DFT results

Compound  Space group  Theory  Remark  Result  lab value
InP/In0.5Al0.5As0.25P0.75 heterojunction on InP(001)  -  HSE06+SOC  -  valence band offset of InP with respect to In0.5Al0.5As0.25P0.75 0.0158 eV; calculated band gap of InP 1.38 eV  -
CuAu-I ordered In0.5Ga0.5As  P-4m2  hybrid DFT (HSE06)  -  calculated minimum direct band gap 0.71 eV; calculated energy gap including spin-orbit interaction 0.58 eV  In0.5Ga0.5As (alloy, F-43m): band gap 0.72 eV (polycrystal, 300 K, direct, n = 5e16 to 2.5e18 cm-3, photoconductivity), band gap 0.75 eV
double-layer Ta3SeI7  -  r²SCAN+rVV10  -  separation energy per unit area 0.274 J/m2; shear stiffness 12.1 GPa/nm; interlayer gap d_gap (nucleus to nucleus) 3.16 Å  -
NbTe4(100) [P4/mcc]/Mg(10-10) [P63/mmc] interface  -  r²SCAN+rVV10  -  work of separation per unit area 1.24 J/m2; shortest interfacial contact distance 2.79 Å; ΔΦ (NbTe4 relative to Mg) 1.22 eV  -
R-3m CsICl2(01-12) on I-42d CuGaSe2(101)  -  r²SCAN+rVV10  -  work of separation per unit area 0.365 J/m2; shortest interfacial contact distance 2.23 Å; interface dipole Δ 0.245 eV  -
TaIr3(100) [Pm-3m]/LaGa2(10-12) [P6/mmm] interface  -  r²SCAN+rVV10  -  work of separation per unit area 4.13 J/m2; shortest interfacial contact distance 2.43 Å; ΔΦ (TaIr3 relative to LaGa2) 0.907 eV  -
Cu(110)/monolayer WSi2N4  -  r²SCAN+rVV10  -  ideal work of separation (unrelaxed) 0.516 J/m2; height of the monolayer above the substrate surface 2.61 Å; contact work function 4.51 eV; change in E_vac after adding the 2D layer -1.21 eV  -
CaMgC2O6(10-11) [R-3]/Cr2O3(01-12) [R-3c] heterostructure  -  r²SCAN+rVV10 with HSE06 band edges  -  valence band offset of CaMgC2O6 with respect to Cr2O3 -1.60 eV; conduction band offset of CaMgC2O6 with respect to Cr2O3 1.05 eV  -
C2/c Nb2O5(100) on Pnma YScO3(110)  -  r²SCAN+rVV10  -  work of separation per unit area 1.84 J/m2; shortest interfacial contact distance 1.98 Å; interface dipole Δ 2.15 eV  -
a-Sc2Si2O7 gate dielectric on 4H-SiC  -  dielectric-dependent PBE0  a learned potential made the glass  calculated band gap of the dielectric 7.46 eV  -
SrS(100) [Fm-3m]/SrO(100) [Fm-3m] heterostructure  -  r²SCAN+rVV10 with HSE06 band edges  -  valence band offset of SrS with respect to SrO 0.204 eV; conduction band offset of SrS with respect to SrO -1.15 eV  -
NaNi4Zn8  I4/mmm  DFT (r2SCAN)  -  volume per atom 14 Å³/atom  -
SrHfO3(001) with an Ir(111) overlayer  -  r²SCAN+rVV10  -  interfacial spacing d 2.02 Å  -
YCuS2(100) [Pnma]/Bi2OS2(001) [P4/nmm] heterostructure  -  r²SCAN+rVV10 with HSE06 band edges  -  valence band offset of YCuS2 with respect to Bi2OS2 -0.246 eV; conduction band offset of YCuS2 with respect to Bi2OS2 1.47 eV  -
Fm-3m NaCl(100) on Pnma SrZrO3(001), fit 3  -  r²SCAN+rVV10  -  work of separation per unit area 0.526 J/m2; shortest interfacial contact distance 2.24 Å; interface dipole Δ -1.21 eV  -
P4/nmm TaMoN(001) on I4/mmm OsAl2(001)  -  r²SCAN+rVV10 with HSE06 band edges  this method failed a lab check: a barrier's change between two metals on one substrate  n-type Schottky barrier height 0.440 eV; p-type Schottky barrier height 0.594 eV  -
Fm-3m TiN(100) on Fm-3m VN(100), fit 2  -  r²SCAN+rVV10  -  work of separation per unit area 1.27 J/m2; shortest interfacial contact distance 1.97 Å; ΔΦ (TiN relative to VN) -0.881 eV  -
RuP2(101) [Pnnm]/LiCoO2(10-14) [R-3m] interface, fit 2  -  r²SCAN+rVV10  -  work of separation per unit area 1.72 J/m2; shortest interfacial contact distance 1.72 Å; interface dipole Δ 0.968 eV  -
NbPd3(001) [I4/mmm]/Cu2ZnSnS4(100) [I-4] interface  -  r²SCAN+rVV10  this method failed a lab check: work of separation  work of separation per unit area 2.66 J/m2  -
P21/m HfSe3(10-1) on R-3m RbTmO2(10-14)  -  r²SCAN+rVV10 with HSE06 band edges  4f levels left out  valence band offset of HfSe3 with respect to RbTmO2 1.37 eV; conduction band offset of HfSe3 with respect to RbTmO2 -2.92 eV  -
Zn(0001)/monolayer PtTe2  -  r²SCAN+rVV10  -  ideal work of separation (unrelaxed) 0.611 J/m2; height of the monolayer above the substrate surface 3.02 Å; contact work function 4.30 eV; change in E_vac after adding the 2D layer 0.151 eV  -
AlGaN2(100) [Pmc21] [wurtzite (11-20)]/GdNbO4(010) [C2/c] heterostructure  -  r²SCAN+rVV10 with HSE06 band edges  4f levels left out  valence band offset of AlGaN2 with respect to GdNbO4 1.28 eV; conduction band offset of AlGaN2 with respect to GdNbO4 0.487 eV  -
CdSe(10-10) [P63mc]/MgO(100) [Fm-3m] interface  -  r²SCAN+rVV10  -  work of separation per unit area 0.327 J/m2; shortest interfacial contact distance 2.36 Å; interface dipole Δ 0.838 eV  -
Rh2S3(001) [Pbcn]/ZnCr2O4(110) [Fd-3m] heterostructure, fit 2  -  r²SCAN+rVV10 with HSE06 band edges  -  valence band offset of Rh2S3 with respect to ZnCr2O4 1.14 eV; conduction band offset of Rh2S3 with respect to ZnCr2O4 -1.97 eV  -
P6/mmm ThNi2(10-11) on P3121 GeO2(10-10)  -  r²SCAN+rVV10  this method failed a lab check: work of separation  work of separation per unit area 3.84 J/m2  -
Si2CN4(100) [Aea2]/Cu2HgSiTe4(110) [I-42m] heterostructure  -  r²SCAN+rVV10 with HSE06 band edges  -  valence band offset of Si2CN4 with respect to Cu2HgSiTe4 -2.18 eV; conduction band offset of Si2CN4 with respect to Cu2HgSiTe4 2.89 eV  -
chalcopyrite ZnSnP2  I-42d  DFT (r2SCAN)  -  total magnetic moment per atom 0.0 μB/atom  -
SnO2(101) [P42/mnm]/BiTaO4(010) [Pnna] heterostructure  -  r²SCAN+rVV10 with HSE06 band edges  -  valence band offset of SnO2 with respect to BiTaO4 -0.360 eV; conduction band offset of SnO2 with respect to BiTaO4 -1.72 eV  -
R-3m RbTbS2(0001) on P-3m1 MgI2(0001)  -  r²SCAN+rVV10  -  work of separation per unit area 0.150 J/m2; shortest interfacial contact distance 3.86 Å; interface dipole Δ -0.469 eV  -
ZrSi2(021) [Cmcm]/Mg(10-11) [P63/mmc] interface  -  r²SCAN+rVV10  -  work of separation per unit area 1.89 J/m2; shortest interfacial contact distance 2.59 Å; ΔΦ (ZrSi2 relative to Mg) 0.998 eV  -
GaAs/Ga0.9375Al0.0625As heterojunction on In0.28125Ga0.71875As(001)  -  HSE06+SOC  -  conduction band offset of Ga0.9375Al0.0625As with respect to GaAs 0.0357 eV; valence band offset of GaAs with respect to Ga0.9375Al0.0625As 0.0384 eV; calculated band gap of GaAs 0.992 eV; calculated band gap of Ga0.9375Al0.0625As 1.07 eV  -
SrTe(100) [Fm-3m]/BP(110) [F-43m] interface  -  r²SCAN+rVV10  -  work of separation per unit area 0.660 J/m2; shortest interfacial contact distance 2.47 Å; interface dipole Δ -1.79 eV  -